DFT results

compound  system  theory  remark  result
disordered RuO2 layer on Ru(0001), with 3.8 OH per nm² (a model of ruthenium's native oxide)  reaction O-H* + Hf(NEtMe)4 → O-Hf(NEtMe)3* + HNEtMe (Hf(NEtMe)4 = tetrakis(ethylmethylamido)hafnium), 1.57 nm² periodic slab, gas held at 10 Pa  transition-state theory on r2SCAN+rVV10  this method missed its lab check on sticking probabilities; a lower path may exist; a lower, reacted state exists; a structure isn't fully relaxed; assumes that the by-product leaves before the product settles; includes a change of the surface's moments; includes a rearrangement of the surface; one patch of a glass that a learned potential made; with estimated vibrations  Arrhenius parameter E_a for the rate constant from the adsorbed state at 250 °C 0.32 eV; log10 of the forward prefactor in s⁻¹ at 250 °C, with the adsorbed state as the initial state 12.7; log k (base 10, k in s⁻¹) for the surface reaction from the adsorbed state at 250 °C 9.6; log10 of the forward rate per site in s⁻¹ at 250 °C, ignoring the reverse reaction 4.1
bare Cu(111)  reaction SiH3(NSi2H6) → SiH2(NSi2H6)* + H* at a full inhibitor layer of aniline (bound by aniline → C6H6N* + ½ H2; 5.4 per nm²), less one molecule per cell,, 1.48 nm² cell, gas at 10 Pa  transition-state theory on rev-vdW-DF2//r2SCAN+rVV10  not checked against measurements; an unconfirmed saddle; the top may be a constrained point on the way into the layer; with estimated vibrations  Arrhenius parameter E_a for the rate constant from the adsorbed state at 250 °C 0.59 eV; log k (base 10, k in s⁻¹) for the surface reaction from the adsorbed state at 250 °C 4.3; log10 of the backward rate constant (s⁻¹) at 250 °C 9.2; base-10 logarithm of the reactive sticking coefficient, 250 °C -9.8
methylated a-SiO2 slab modeling SiOCH, bearing 2.8 Si-CH3 groups and 1.4 OH groups per nm²  tricarbonyl(trimethylenemethane)ruthenium adsorbed on a full inhibitor layer of (3-aminopropyl)triethoxysilane (bound by APTES + H* → SiC7H18NO2* + C2H6O; 0.7 per nm²), supercell area of 1.45 nm²  transition-state theory on HSE06-D3(BJ)//r2SCAN+rVV10  not checked against measurements; one patch of a glass that a learned potential made; the slab may have a lower form; with estimated vibrations  Arrhenius E_des for intact molecular desorption at 250 °C 0.62 eV; log10 of the molecular desorption rate constant in s⁻¹ at 150 °C 10.2; log10 of the molecular desorption rate constant in s⁻¹ at 250 °C 11.6; log10 of the molecular desorption rate constant in s⁻¹ at 350 °C 12.6
amorphous WO3 with 4.1 OH per nm² (a model of tungsten's native oxide)  reaction O-H* + Ru(EtCp)(dmpd) → O-Ru(dmpd)* + EtCpH (Ru(EtCp)(dmpd) = (2,4-dimethylpentadienyl)(ethylcyclopentadienyl)ruthenium), 1.46 nm² cell, gas at 10 Pa  transition-state theory on rev-vdW-DF2//r2SCAN+rVV10  this method missed its lab check on sticking probabilities; one patch of a glass that a learned potential made  log k (base 10, k in s⁻¹) for the surface reaction from the adsorbed state at 250 °C 6.0
bare Ru(0001)  reaction TiBr4 → TiBr3* + Br* at a full inhibitor layer of aniline (bound by aniline → C6H6N* + ½ H2; 1.9 per nm²), 1.57 nm² cell, gas at 10 Pa  transition-state theory on rev-vdW-DF2//r2SCAN+rVV10  not checked against measurements; from a constrained structure, not a true saddle; with estimated vibrations  log10(r_net / s⁻¹) per site at 250 °C, competing reactions neglected 4.1; log10(r_net / s⁻¹) per site at 400 °C, competing reactions neglected 4.0; log10(r_net / s⁻¹) per site at 550 °C, competing reactions neglected 4.0
OH-terminated wz-CoO(0001), 5.7 bridge-bonded OH per nm², a model for cobalt's native oxide  reaction [C4H10O3P]* + Ru(tmm)(CO)3 → [C4H10O3P]Ru(tmm)(CO)2* + CO (Ru(tmm)(CO)3 = tricarbonyl(trimethylenemethane)ruthenium) at a full inhibitor layer of butylphosphonic acid (bound by BuPO3H2 → PC4H10O3* + H*; 2.8 per nm²), supercell area of 1.40 nm²  r2SCAN+rVV10  not checked against measurements; an unconfirmed saddle  saddle-point energy relative to the isolated reactants 1.25 eV; energy barrier with respect to the adsorbed state 1.87 eV
hydroxylated hexagonal La2O3(0001), with 10.0 OH per nm²  reaction C4H9S* + H* → BuSH at a full inhibitor layer of butanethiol (bound by BuSH + OH* → C4H9S* + H2O; 5.8 per nm²), 1.20 nm² cell  r2SCAN+rVV10  this method missed its lab check on layers' densities and losses; the slab has a lower form; the surface has many forms, and lower ones may exist  energy barrier to reaction 0.80 eV; reaction energy to the adsorbed products 0.70 eV; ΔE_rxn (separated products) 1.58 eV; E_des of the gaseous product 0.88 eV
native oxide of molybdenum, modeled as amorphous MoO3 with 4.1 OH per nm²  reaction O-H* + Ru(EtCp)2 → O-Ru(EtCp)* + EtCpH (Ru(EtCp)2 = bis(ethylcyclopentadienyl)ruthenium) at a full inhibitor layer of bis(dimethylamino)dimethylsilane (bound by SiMe2(NMe2)2 + H* → SiC4H12N* + C2H7N; 2.0 per nm²), less one molecule per cell,, supercell area of 1.46 nm²  r2SCAN+rVV10  not checked against measurements; from a constrained structure, not a true saddle; one patch of a glass that a learned potential made; the adsorbed precursor is ionized, so this holds only at about one per cell  energy barrier with respect to the adsorbed state 1.89 eV
amorphous Si3N4 with 4.3×10¹⁴ cm⁻² NH2 and 4.3×10¹⁴ cm⁻² NH  reaction APTES → SiC9H23NO3* (in which the surface's N-Si bond parts; APTES = (3-aminopropyl)triethoxysilane), 1.16 nm² periodic slab, gas held at 10 Pa  transition-state theory on rev-vdW-DF2//r2SCAN+rVV10  this method missed its lab check on sticking probabilities; crowded by its periodic images; its edge-sharing tetrahedra may be unusually reactive; one patch of a glass that a learned potential made; other bonds change too; the product can fall back, so it assumes a further step that takes 1 s; the slab has a lower form  log10(r_net / s⁻¹) per site at 450 °C, competing reactions neglected -6.6
bare W(110) slab  WF6 adsorbed, supercell area of 1.13 nm²  rev-vdW-DF2//r2SCAN+rVV10  this method missed its lab check on desorption; a lower, reacted state exists  E_ads of the molecule (negative = bound) -1.66 eV
hydroxylated (0001) face of hexagonal wurtzite ZnO with OH in bridging positions at 5.6 groups per nm²  reaction HfCl4 → HfCl3* + Cl* at a full inhibitor layer of aniline (bound by aniline + OH* → C6H6N* + H2O; 4.9 per nm²), less one molecule per cell,, supercell area of 1.44 nm²  rev-vdW-DF2//r2SCAN+rVV10  not checked against measurements; a product has no bond to the surface, and might desorb; a surface atom is drawn up, over an unknown barrier; other bonds change too; the polar slab has an unscreened field  adsorbed-product state energy with respect to the isolated reactants -1.36 eV
amorphous InGaZnO4 with 6.9 OH per nm²  reaction O-H* + RuO4 → O-RuO3(OH)*, 1.16 nm² cell  rev-vdW-DF2//r2SCAN+rVV10  r2SCAN+rVV10 missed its lab check on barriers; one patch of a glass that a learned potential made; the slab has a lower form  energy barrier with respect to the adsorbed state 1.18 eV; saddle-point energy relative to the isolated reactants 0.54 eV